Computed values

cubic Cu2HfIn (space group Fm-3m, no. 225) / RPBE + Boltzmann transport (remark: the same calculation in r2SCAN missed its lab check) / phonon-limited electron mean free path at 295 K, calculated as ρλ divided by the phonon-limited resistivity 9.38 nm / current-weighted mean electron scattering length λ_mfp at 295 K 9.54 nm
W(CO)4(OH2)(g) dissociating to W(CO)4(g) and H2O(g) / PBE0-D3(BJ)//ωB97X-D3(BJ) (remark: not checked against measurements) / bond dissociation energy (BDE) at 0 K 1.13 eV
Mg_Ga with added H near the a-Al2O3/a-InGaZnO4 interface, 2.3 Å into the a-InGaZnO4 from interface 1 / r2SCAN (remark: one site in one model; shallow levels aren't counted; includes a wider rearrangement of the stack) / preferred charge state for a Fermi level at the valence band top of amorphous InGaZnO4 2 e / stable defect charge for the Fermi level at the bottom of the conduction band of amorphous InGaZnO4 0.00 e
silicon, complex of carbon at a substitutional site and bismuth at a substitutional site (C_Si–Bi_Si), charge -1, Cs but nearly C3v symmetry, local vibrational mode: the 2nd highest of 2 / r2SCAN / Δω_harm (¹²C→¹³C at defect C) -23.1 cm^-1 / Δω_harm (²⁸Si→³⁰Si, one Si at 1.90 Å from defect C) -2.7 cm^-1
gaseous Ga(NEt2)2, name: bis(diethylamido)gallium / PBE0-D3(BJ)//ωB97X-D3(BJ) (remark: not checked against measurements) / IE_v 6.61 eV / adiabatic IE 5.59 eV / vertical electron affinity 0.84 eV / electron affinity (adiabatic) 1.50 eV / anion vertical detachment energy 1.79 eV
cubic silicon carbide (space group F-43m, no. 216), cleavage fracture on (111) planes, interlayer spacing 1.89 Å at the cut, Si termination on one face and C on the other / r2SCAN / normal traction Tn at rigid opening δ = 1.05 Å 45.0 GPa / normal traction Tn at rigid opening δ = 1.4 Å 24.1 GPa / normal traction Tn at rigid opening δ = 1.9 Å 8.65 GPa / normal traction Tn at rigid opening δ = 2.6 Å 2.53 GPa / normal traction Tn at rigid opening δ = 3.6 Å 0.50 GPa
gas-phase ion-pair formation e⁻ + ZrCp(NMe2)2 → ZrCp(NMe2)⁺ (rearranged) + NMe2⁻ + e⁻ / ωB97M-V//ωB97X-D3(BJ) (remark: not checked against measurements) / 0 K thermochemical limit for the reaction 8.58 eV
SiF3CH3* → SiF2CH3* + F* on the Si-terminated C54-TiSi2(111) surface / harmonic transition-state theory on rev-vdW-DF2 (remark: this method missed its lab check on barriers) / log10 of the forward rate constant in s⁻¹ at 200 °C 1.7 / log10 of the forward rate constant in s⁻¹ at 300 °C 3.5 / log10 of the forward rate constant in s⁻¹ at 400 °C 4.7 / log10 of the site-normalized backward rate constant in s⁻¹ at unit coverages, 300 °C 5.3 / log10 of the reactive sticking coefficient at 300 °C -10.0
crystalline InGaZnO4 (R3m) at a substitutional Nb doping level of 1.4×10²¹/cm³ (Ga-site fraction 11.1%), crystalline, separate Ga and Zn layers, periodic dopants (q = 0, site sym. m), undoped r2SCAN cell, w/o SOC / HSE06 on r2SCAN geometries (remark: not checked against measurements; another form is close in energy, and other methods may prefer it; one dopant per cell can't show mixed charge states) / no. of mobile electrons per dopant atom 1
amorphous HfO2 with 6.7 OH/nm², reaction O-H* + HfCp2Me2 → O-Hf(C5H5)2Me* + CH4 (HfCp2Me2 = bis(cyclopentadienyl)dimethylhafnium) at a full inhibitor layer of acetylacetone (enol) (bound by Hacac + OH* → C5H7O2* + H2O; 3.3 per nm²), less one molecule per cell,, in-plane cell area 1.19 nm² / ωB97M-V//r2SCAN+rVV10 (remark: not checked against measurements; one patch of a glass that a learned potential made; the separated products may be too high) / reaction energy from the separated reactants to the separated products -0.40 eV
B-niobium pentoxide, antimony incorporated on the niobium sublattice (Sb_Nb) / r2SCAN with HSE06 band edges (remark: a further charge may be stable) / only stable charge state q 0.00 e
amorphous In-Ga-O with In:Ga = 1:1, In atom (bonded to 5 O at 2.02 to 2.42 Å), pristine structure from quench run 1 / r2SCAN (remark: such values missed their lab check, which had only other elements; a learned potential made the glass) / C_Q(¹¹⁵In) 308 MHz / quadrupole asymmetry parameter η 0.78
ring opening of adsorbed cyclo[CCCHCHCCCHCH] to adsorbed CHCHCCCHCHCC on the mixed Al/Ir-terminated IrAl(110) surface / optB88-vdW//rev-vdW-DF2 (remark: not checked against measurements) / ΔE of reaction with adsorbates at infinite separation 0.05 eV
clean (0001) surface of ruthenium, tetrakis(dimethylamido)hafnium adsorbed on a full inhibitor layer of butanoic acid (bound by nPrCOOH → C4H7O2* + ½ H2; 6.3 per nm²), surface cell area 1.57 nm², p = 10 Pa / transition-state theory on optB88-vdW//r2SCAN+rVV10 (remark: not checked against measurements; with estimated vibrations) / log10 of the equilibrium site occupancy (fraction of sites) by the intact molecule at 250 °C, neglecting reactions -8.8
amorphous Al2O3 with 7.2 OH groups/nm², surface O atom (bonded to H and 2 Al; donating an H bond to O; 2.5 Å below the adsorbate-free surface's top heavy atom) beside intact adsorbed AlHMe2, adsorbate coverage of 0.90 per nm² / HSE06 ΔSCF on r2SCAN+rVV10 geometries (remark: its lab check passed, but had no case like this; one small patch, and a learned potential made the glass; the surface is metastable, as it has a lower form; a bond of the surface opens) / binding energy Eb of the oxygen 1s level with respect to the vacuum level of the surface without adsorbates (calibrated to one measured line) 537.97 eV / XPS chemical shift of O 1s from the substrate component 1.98 eV
SiH(GeH3)2-H + HF (Si-H cleavage in water, SiGe cluster model), 3 extra explicit H2O, [etchant] = 1 M, associative pathway / r2SCAN-D4/SMD//B3LYP-D4 (remark: this method missed its lab check; in ωB97M-V/SMD it lies below a neighboring minimum, so is no barrier from that side) / Gibbs free energy of the first transition state (Si-F bond formation and 2 H transfers) relative to the separated reactants at 25 °C 66.3 kJ mol⁻¹